[r2SCAN0+SOC] Cd4S2SeTe (space group R3m), +0.75% uniaxial strain along [1-100]: calculated band gap = 1.36 eV
[r²SCAN] Rb3SeO4H (space group P-43m): calculated band gap = 2.76 eV
[HSE] Sc2AlN3 (space group I4/mmm, tetragonal), +1.5% uniaxial strain along [001]: calculated band gap = 1.37 eV
[HSEsol+SOC] LaMoN2 (space group P4/mmm): calculated band gap = 0.00 eV